Simulation summary

With WC, we obtain for the (11-20) surface plane of B1 Ga1 Sb2 in R3m, No. 160 (6.0 Å film) an electron work function of 3.96 eV.
Calculations on the (100) surface plane of Ag1 In1 Se2 in P4/nmm, No. 129 (3.9 Å film) with r2SCAN yield an electron work function of 4.37 eV.
With PBE, we obtain for the (100) surface of Co2NiSi6 in Immm (5.7 Å film) an electron work function of 4.88 eV.
With LDA, we obtain for the (100) surface plane of As1 Cu2 in P4/nmm, No. 129 (9.6 Å film) an electron work function of 5.08 eV.
Calculations on the (110) surface of HfTiC2 in P4/mmm (11.2 Å film) with PBE yield an electron work function of 4.24 eV.
Calculations on the (100) surface plane of epsilon-Ti2N (9.9 Å film) with PBE yield an electron work function of 3.30 eV.
With rSCAN, we obtain for a sheet of Fe2SSe in P4mm (4 layers) (remark: doubtful) an electron work function of 4.93 eV.
Calculations on the (11-20) surface plane of Ti2InC MAX phase (7.8 Å film) with r2SCAN yield an electron work function of 3.38 eV.